DFT results

At the PBEsol level, ordered Mg0.5Hg0.5S0.75Se0.25 (space group P3m1, trigonal) (remark: doubtful: the gap is so narrow that the bands may be inverted) shows a hole conductivity effective mass (directional harmonic mean) of 0.195 m₀. According to r2SCAN, NaTlS (space group P3m1, trigonal) has a hole conductivity effective mass (directional harmonic mean) of 0.814 m₀. At the AM05 level, Cd2MgZnS2Se2 (space group Pm) shows a hole conductivity effective mass (directional harmonic mean) of 0.326 m₀. At the r2SCAN level, Cs2Ag2SeTe (space group P4mm) shows a hole conductivity effective mass (directional harmonic mean) of 0.643 m₀. At the GAM level, CsNO2 (space group Imm2) (remark: doubtful) shows a hole conductivity effective mass (directional harmonic mean) of 2.878 m₀. At the LDA level, ordered Mg0.25Zn0.75Se0.75Te0.25 (space group Amm2, orthorhombic) shows a hole conductivity effective mass (directional harmonic mean) of 0.231 m₀. According to r2SCAN, CaPdO3 (space group P6322, hexagonal) (remark: doubtful) has a hole conductivity effective mass (directional harmonic mean) of 3.056 m₀. At the LDA level, CaAl2S4 (space group P-42m) (remark: doubtful) shows a hole conductivity effective mass (directional harmonic mean) of 1.059 m₀. At the PBEsol level, ordered CuAl0.5Ga0.5SeTe (space group C2, monoclinic) shows a hole conductivity effective mass (directional harmonic mean) of 0.169 m₀, a G_H of 27.54 GPa, a VRH-averaged elastic modulus E of 72.12 GPa, a Γ-point frequency of the computational cell's topmost phonon branch of 324.8 cm-1, a formation energy referenced to the I212121 phases of CuAlSeTe and CuGaSeTe of 0.703 meV/atom and a Poisson's ratio (Voigt–Reuss–Hill average) of 0.309. At the PBEsol level, CsCa2InCl6 (space group R3, rhombohedral) shows a hole conductivity effective mass (directional harmonic mean) of 3.281 m₀, a G_H of 10.18 GPa, a VRH-averaged elastic modulus E of 26.77 GPa, an elastic constant C11 of 39.22 GPa and an elastic constant C12 of 22.06 GPa. According to PBEsol, RbTlTe (space group R3m, rhombohedral) has a hole conductivity effective mass (directional harmonic mean) of 0.667 m₀, a G_H of 5.56 GPa, a VRH-averaged elastic modulus E of 14.70 GPa, an elastic constant C11 of 17.61 GPa and an elastic constant C12 of 9.10 GPa. According to AM05, Cs3AgAuI (space group I4/mmm, tetragonal) has a hole conductivity effective mass (directional harmonic mean) of 0.289 m₀ and a formation energy referenced to the P4/mmm phases of Cs3Au2I and Cs3Ag2I of 3.031 meV/atom. At the MGGAC level, BeAg2TiO4 (space group I-42m, tetragonal) (remark: doubtful) shows a hole conductivity effective mass (directional harmonic mean) of 2.361 m₀. At the r2SCAN level, HfSiC2 (space group Pmc21, orthorhombic) shows a hole conductivity effective mass (directional harmonic mean) of 0.444 m₀. At the PBEsol level, Rb3SO4F (space group P-43m, cubic) (remark: doubtful) shows a hole conductivity effective mass (directional harmonic mean) of 3.560 m₀. According to WC, AgAlGeSe4 (space group I-4) has a hole conductivity effective mass (directional harmonic mean) of 0.283 m₀. At the PBEsol level, Cs4KNaAt6 (space group C2/m, monoclinic) (remark: doubtful) shows a hole conductivity effective mass (directional harmonic mean) of 1.039 m₀. At the SCAN+rVV10 level, Ba2LiAuO4 (space group P4/mmm, tetragonal) shows a hole conductivity effective mass (directional harmonic mean) of 1.255 m₀. At the r2SCAN level, Na2AgTlBr3Cl3 (space group P1, triclinic) (remark: doubtful) shows a hole conductivity effective mass (directional harmonic mean) of 1.575 m₀. At the MS-PBEl level, SnPtS3Se (space group Cm, monoclinic) shows a hole conductivity effective mass (directional harmonic mean) of 0.457 m₀. At the rSCAN level, Ga3Al3Sb5As (space group P3m1, trigonal) shows a hole conductivity effective mass (directional harmonic mean) of 0.147 m₀. According to r2SCAN, BaCaHgSb2 (space group Cmc21) has a hole conductivity effective mass (directional harmonic mean) of 0.170 m₀. At the HSE06 level, Y2AgAuS4 (space group Pm, monoclinic) shows a hole conductivity effective mass (directional harmonic mean) of 0.508 m₀ and a Γ-point frequency of the computational cell's topmost phonon branch of 330.4 cm-1. According to MS0, ordered MgSe0.2S0.4Te0.4 (space group Imm2, orthorhombic) has a hole conductivity effective mass (directional harmonic mean) of 0.585 m₀ and a formation energy referenced to the Imm2 phases of Mg5Se3Te2 and Mg5S3Te2 of 1.022 meV/atom.